DFT results

When the intermediate (local minimum) of In-O bond breaking in InCl2(H2O)-OIn(OH)2(H2O) (In2O3 cluster model) by HF and H3O⁺ in water (3 further explicit waters, etchant at 1 mol/L, its parts already together, a path on which the metal first binds the new group; at this point: with the bond whole and a new group other than water on the metal) is calculated with B3LYP-D4/C-PCM, the d(In–O) for the bond to the leaving group is 2.167 Å, the In-F bond length (entering group) is 2.121 Å and the angle of the new bond relative to the bond to the leaving group is 97 °.

We ran rev-vdW-DF2 on the reaction 5 Ti(CH3CH(CH3)O)4(g) + 3 Si2H6(g) → Ti5Si3(s) + 20 CH3C(CH3)O(g) + 13 H2(g) + 3 SiH4(g) (remark: this method missed its lab check, putting depositions too far uphill) and found that its reaction energy from total electronic energies is 28.99 eV, its free energy of reaction, ΔGr, at 200 °C and a partial pressure of 1 bar for each gas is 5.28 eV, its free energy of reaction, ΔGr, at 300 °C and a partial pressure of 1 bar for each gas is 1.10 eV and its free energy of reaction, ΔGr, at 400 °C and a partial pressure of 1 bar for each gas is -3.07 eV.

When Mg substituting for In (Mg_In) in bixbyite In2O3 (6-fold O-coordinated In site, mean distance 2.19 Å, total magnetic moment 1 μB for q = 0 and 0 μB for q = -1, metastable configuration for q = -1) is calculated with HISS + one-dimensional multiphonon theory with HSE06 coupling (remark: the same atoms are lower as another defect; the carrier changes its orbital on the way; such values missed their lab check badly, and real capture can be far faster), the electron capture cross section by direct multiphonon emission at 300 K for the defect in charge state 0 is 1.4e-18 cm².

We ran r²SCAN+rVV10 on polar orthorhombic ZrO2 with Ce substituting for 12.5% of the cations ((111)-oriented film at 0% epitaxial strain, biaxial, one Zr28Ce4O64 special quasirandom structure, uniform switching through the t-phase) and found that its average displacement of the anions with respect to the cations is 0.531 Å and its effective anion charge averaged over the switching path is -1.95 e.

We ran ωB97M-V/SMD//B3LYP-D4 on the first transition state in the aqueous cleavage of the Si-O bond of Si(OSiH3)2(OH)-OH (a cluster model of SiO2) by acid hydrolysis with H3O⁺ (3 further explicit waters, etchant at 1 mol/L, associative path; at this point: Si-O forms) and found that its bond order (Wiberg) of the Si–O linkage to the departing fragment is 0.52, its IAO charge on the central Si atom is 1.93 e, its IAO charge on the leaving O is -0.72 e and its WBI of the forming Si–O bond is 0.20.

When an O atom (bonded to 4 In; 3.85 Å from the defect) at interstitial H (charge +1; as a hydroxyl; nearest metals Ga at 2.4 Å, In at 2.6 Å, Ga at 2.8 Å, Ga at 2.9 Å and In at 3.0 Å) in amorphous indium gallium oxide with an atomic In:Ga ratio of 2:1 is calculated with r2SCAN (remark: not checked against measurements; a learned potential made the glass; without the cell's charged background, about 0.2 eV higher per unit of positive charge; with the core hole its sign may differ), the initial-state ΔBE(O 1s) vs. the O mean in the defect-free film is -0.02 eV and the initial-state O 1s core-level binding energy shift relative to the same atom in the defect-free structure is 0.06 eV.

When the reaction O-Zr(NMe2)3* + H2O → O-Zr(NMe2)2(OH)* + HNMe2 (co-reactant's ligand exchange; following O-H* + Zr(NMe2)4 → O-Zr(NMe2)3* + HNMe2; the grafted Zr is bonded to one O and two OH of the surface) on hydroxylated α-Al2O3(0001), with 15.3 bridging OH per nm² (simulation box cross-sectional area: 1.37 nm2) is calculated with r²SCAN+rVV10 (remark: this method missed its lab check on barriers; a lower path may exist), the ΔE‡ from an intermediate is 0.46 eV, the ΔE‡ relative to separated reactants is -0.43 eV, the reverse barrier, transition-state energy minus that of an intermediate is 0.61 eV and the overall activation energy (maximum energy increase from any state to any later state, including desorption) is 0.54 eV.

When Mg on Ga's site with added H near the interface of Si3N4 on the polar faces of GaN (interface 1 (Si3N4 on Ga-polar GaN(0001)), 5.9 Å into the GaN) is calculated with r2SCAN (remark: one site in one model; shallow levels aren't counted), the sole stable charge state within the GaN band gap is 0.00 e.

When an O atom (bonded to 1 Ga and 3 Zn; 3.06 Å from the defect) at interstitial H (charge +1; as a hydroxyl; nearest metals Zn at 2.2 Å, Zn at 2.4 Å, Ga at 2.4 Å, In at 2.7 Å and Zn at 2.8 Å) in amorphous In-Ga-Zn-O (In:Ga:Zn = 1:3:6) is calculated with LAK on r²SCAN geometries (remark: such values missed their lab check; a learned potential made the glass), the C_Q (e²qQ/h) of ¹⁷O is 3.51 MHz.

We ran detailed balance with unit sticking on r²SCAN+rVV10//rev-vdW-DF2 on POF3 on Rh(100) (remark: the same calculation in rev-vdW-DF2 missed its lab check on binding energies) and found that its lg(k_des/s⁻¹) at T = 200 °C is 5.8, its lg(k_des/s⁻¹) at T = 300 °C is 7.7 and its lg(k_des/s⁻¹) at T = 400 °C is 8.9.

We ran RPBE//rev-vdW-DF2 on the reaction Al(N(CH3)2)3I* → Al(N(CH3)2)2I* + N(CH3)2* on Al/Cu-terminated θ-CuAl2(101) and found that its energy barrier for the surface reaction from the adsorbed initial state is 0.14 eV.

When the reaction Ru(chd)(CO)3* → Ru(chd)(CO)2* + CO* on Ru(10-15) precovered with 5.9 CO per nm² (1.69 nm² cell, chd: 1,3-cyclohexadiene) is calculated with harmonic transition-state theory on optB88-vdW//rev-vdW-DF2 (remark: the same calculation in rev-vdW-DF2 missed its lab check on clean surfaces' barriers; may be too fast, as any rise to the separated fragments isn't counted), the log10(k1/s⁻¹), forward step, T = 200 °C is 11.5, the log10(k1/s⁻¹), forward step, T = 300 °C is 11.8 and the log10(k1/s⁻¹), forward step, T = 400 °C is 12.0.

We ran r²SCAN+rVV10 on the reaction Hf-O + CH3OH → Hf-OCH3 + H-O of one molecule with one Hf-O bond in HfSiO4 (amorphous) (at the saddle point of the reaction at a single typical 2.02 Å bond, target Hf 6-fold coordinated by O, leaving O 3-fold by Hf at 113° and 147° to the bond) (remark: a learned potential made the glass; other bonds change too; the attacked bond doesn't fully break) and found that its Bader charge on the attacked Hf atom is 2.66 e, its Bader charge q(O) of the leaving atom is -1.35 e, its atoms-in-molecules (AIM) net charge of the molecule's oxygen is -1.22 e and its net atomic charge of the transferred H from Bader analysis is 0.62 e.

We ran r²SCAN+rVV10 on an individual Bi atom on the (0001) surface of Mg (remark: this method missed its lab check on metal adatoms) and found that its adsorption energy relative to the free atom (negative = bound) is -2.754 eV.

When a Cl atom (bonded to W; one of 2 alike) of intact adsorbed WO2Cl2 on α-cristobalite SiO2(101) with 4.9 single silanols per nm² (coverage 0.61 per nm²) is calculated with HSE06 ΔSCF on r²SCAN+rVV10 geometries (remark: its lab check passed, but had no case like this), the Cl 2p3/2 core-level binding energy (CLBE, from the surface's pre-adsorption vacuum level, aligned to one measured peak) is 205.71 eV.

When the ligand transfer F* + SiCl(CH3)3 → Cl* + SiF(CH3)3, which hands Cl to a top Zr atom (originally bonded to 5 F and 3 O) on fluorinated (-111) facet of m-ZrO2 carrying 18.0 F per square nanometre (periodic surface cell, 1.33 nm² in area) is calculated with r²SCAN+rVV10 (remark: this method missed its lab check on barriers; a lower path may exist; the starting site has a lower form; the surface is metastable, as it has a lower form), the energy barrier from the adsorbed state is 1.09 eV, the energy of the transition state relative to the isolated reactants is 0.49 eV and the reverse activation energy from the adsorbed products is 1.07 eV.

We ran HISS on Ge substituting for Ga complexed with a vacancy on the N sublattice (Ge_Ga–V_N) in wurtzite GaN (μ_tot(q = +1) = 1 μB, μ_tot(q = 0) = 0 μB) (remark: this method missed its lab check) and found that its (0/+) thermodynamic transition level above the valence band edge is 2.96 eV and its donor ionization energy (0/+) is 1.10 eV.

We ran PBEsol on the band of the antisymmetric N-H stretch of NH2 bonded to Hf (the lower in wavenumber of 2 such; one mode per cell) at the reacting site after the step N-HfCl2(NH2)* + NH3 → N-HfCl(NH2)2* + HCl (earlier: HfCl4 binds at N-H and loses Cl as HCl, then NH3 replaces the grafted group's Cl with NH2, releasing HCl) on β-Si3N4(0001) (NH2: 6.0 nm⁻², NH: 6.0 nm⁻²) (computational cell 1.5 nm² in area) (remark: such values missed their lab check in r2SCAN+rVV10; the product may have lower forms) and found that its band position (harmonic approximation) is 3424 cm^-1.

We ran r2SCAN on Hf diffusion along the Σ11 (113)[1-10] symmetric tilt grain boundary in fcc Ir (remark: this method missed its lab check) and found that its sum of migration energy along [1-10] and any defect formation energy is 2.90 eV, its sum of migration energy along [33-2] and any defect formation energy is 3.82 eV, its activation energy difference relative to bulk diffusion, along the easiest direction is -1.28 eV and its lowest grain-boundary diffusion activation energy relative to bulk, including the segregation energy is -1.58 eV.

We ran r²SCAN+rVV10 on a loss peak (mostly the Ge-H stretch of GeH bonded to three Ge) in the infrared difference spectrum (after less before, reacting groups only, field normal to the surface, 20 cm-1 line width) of the step S-H* + MoO2Cl2 → S-MoO2Cl* + HCl on Ge(100)-(2×1) surface made up of H–Ge–Ge–SH dimers with all SH groups on one side of the row (computational cell 1.3 nm² in area) (remark: not checked against measurements; the product may have lower forms) and found that its IR band strength lost per cell, taken as that of one line with the same peak amplitude is 14 km/mol.

When an In atom (neighbours O at 2.08, 2.11, 2.12, 2.12 and 2.15 Å; nearest metal Zn at 3.05 Å; 4.89 Å from the defect) at an O vacancy holding one H (charge 0; as H on metal; the missing O was bonded to 1 In, 1 Ga and 1 Zn; nearest metals Ga at 1.7 Å, Zn at 2.2 Å, In at 2.6 Å, Zn at 3.1 Å and Zn at 3.5 Å) in underdense amorphous InGaZnO4 of density 5.53 g/cm³ is calculated with LAK on r²SCAN geometries (remark: not checked against measurements; a learned potential made the glass; the isotropic part lacks core polarization; this form is never the stable one in HSE06), the ¹¹⁵In hyperfine tensor average (Axx + Ayy + Azz)/3 is 19.9 MHz, the ¹¹⁵In A-tensor principal value (smallest by absolute value) is 18.7 MHz, the ¹¹⁵In A-tensor principal value (middle by absolute value) is 19.4 MHz and the A_max(¹¹⁵In) (hyperfine principal value of largest magnitude) is 21.8 MHz.

We ran PBEsol + Kubo-Greenwood on random substitution of titanium by iridium in TiSi2 [Fddd] (Ti-site fraction 9%, overall site fraction 2.9/100, no phonons, direction-averaged) and found that its residual resistivity ρ0 is 111 micro-ohm cm and its residual electrical resistivity normalized by defect concentration is 39 μΩ cm per % of sites.

When Te substituting for P complexed with a vacancy on the Ga sublattice (Te_P–V_Ga) in zincblende GaP (ground-state structure at each charge state q) is calculated with DD-r²SCAN (remark: the spin is unsure; not checked against measurements), the acceptor ionization energy (-/0) is 0.60 eV, the pressure coefficient of the (0/-1) charge transition level with respect to the valence band edge is -17 meV/GPa and the pressure derivative of the (0/-1) level depth below the conduction-band minimum is -1 meV/GPa.

We ran HSE06 on r²SCAN geometries on an O atom (bonded to 1 In and 2 Ga at 1.84 to 2.11 Å) in amorphous In-Ga oxide (In:Ga = 1:5) (defect-free, quenched sample 5) (remark: such values missed their lab check; a learned potential made the glass) and found that its C_Q (e²qQ/h) of ¹⁷O is 4.26 MHz.

We ran PBEsol ΔSCF on HSE06 geometries on an N atom (bonded to 4 Si at 1.73 to 1.93 Å; 5.0 Å from the defect's centre; 5.5 Å into the amorphous Si3N4 from the interface at the metal face (0001) of Al0.25Ga0.75N) at an N vacancy (charge +3; 3.7 Å into the amorphous Si3N4 from the interface at the N face (000-1) of Al0.25Ga0.75N) in a stack of Si3N4 on the polar planes of Al0.25Ga0.75N (remark: atoms' shifts narrowly missed their lab check; one small model of the interface; includes a wider rearrangement of the stack; atoms move off their sites; a bond of the stack has broken) and found that its N 1s binding energy shift with respect to the same atom without the defect is 2.35 eV, its N 1s chemical shift due to initial-state effects, relative to the same atom in the defect-free system is 2.60 eV and its core-hole screening contribution to the N 1s shift with respect to the same atom in the absence of the defect is -0.25 eV.

When the band of the C-N stretch of N bonded to C and Mo (mixed with the symmetric Mo-N stretch of N bonded to C and Mo; the highest in wavenumber of 3 such; one mode per cell) at the reacting site after the step Si-H* + Mo(NtBu)2(NMe2)2 → Si-Mo(NtBu)2(NMe2)* + HNMe2 on 2×1-reconstructed (100) face of silicon with one hydrogen atom chemisorbed on every dimer atom (computational cell 1.2 nm² in area) is calculated with rev-vdW-DF2 (remark: not checked against measurements; the product may have lower forms), the infrared intensity I⊥ (per cell, field perpendicular to the surface plane) is 17 km/mol.

We ran HSE06//r²SCAN+rVV10 on the removal of one surface atom as H2O(g) on initially bare α-MoO3(010), after adsorbing 10.8 HBr per nm² (1.29 nm² cell) (remark: not checked against measurements; a rebuilt layer, which a real surface needn't reach; an upper bound; the slab may be too thin) and found that its energy of removal at the most favourable site found, using surface ligands where any are needed is 0.55 eV.

When Li-doped ZnTe (F-43m, 2.8×10²⁰ cm⁻³, 1.56% of Zn sites substituted) (non-SOC calculation, ordered array of charge-neutral dopants, undoped r2SCAN+rVV10 cell parameters) is calculated with TASK on r²SCAN geometries (remark: the same calculation in HSE06 missed its lab check), the computed bandgap shift upon doping, measured between the host-like band edges is 0.002 eV.

When an O atom (bonded to 4 In; to 3 In without the defect; 3.18 Å from the defect) at an O vacancy (charge 0; the missing O was bonded to 1 In and 2 Ga; nearest metals Ga at 1.5 Å, Ga at 1.7 Å, In at 2.3 Å, In at 3.5 Å and In at 3.6 Å) in amorphous In-Ga oxide (In:Ga = 1:1) is calculated with r2SCAN (remark: not checked against measurements; a learned potential made the glass; with the core hole its sign may differ), the initial-state ΔBE(O 1s) vs. the O mean in the defect-free film is -0.12 eV and the initial-state O 1s core-level binding energy shift relative to the same atom in the defect-free structure is 0.30 eV.

When the reaction Cl* + H* → HCl(g) (recombinative desorption) at neighbouring atoms of two dimers in one row (Ge-Cl and Ge-H) on otherwise clean Ge(001)-2×1 with one P atom as the first atom's dimer partner (slab model with a 2.56 nm² lateral cell) is calculated with r²SCAN+rVV10, the transition-state interatomic distance of the Cl–H bond made in the reaction is 1.39 Å, the R(Ge-H) in the transition-state geometry, bond broken is 2.17 Å, the R(Ge-Cl) in the transition-state geometry, bond broken is 2.67 Å and the lower bound on ν‡ (imaginary mode, absolute value) is 151 cm^-1.

When one additional Ar atom incorporated in an amorphous Ti37Al27C36 matrix (results from individual cells averaged) is calculated with r2SCAN (remark: not checked against measurements; a saddle's energy may be too low, if the glass itself settled; an unconverged hop may be higher; leaves out a cell with no converged saddle; a learned potential made the glass), the zero-point correction to the activation energy of permeation (from Ar gas) is 0.03 eV.

We ran r2SCAN on a Ga atom (bonded to 4 O and 1 H; to 4 O without the defect; 1.77 Å from the defect) at interstitial H (charge -1; as H on metal; nearest metals Zn at 1.6 Å, Ga at 1.8 Å, Zn at 2.4 Å, Ga at 3.0 Å and Zn at 3.1 Å) in amorphous gallium zinc oxide with an atomic Ga:Zn ratio of 1:1 (remark: such values missed their lab check; a learned potential made the glass; usually not the lowest form at this charge) and found that its quadrupole interaction constant C_Q of the ⁷¹Ga nucleus is 8.8 MHz and its electric-field-gradient (EFG) asymmetry η is 0.19.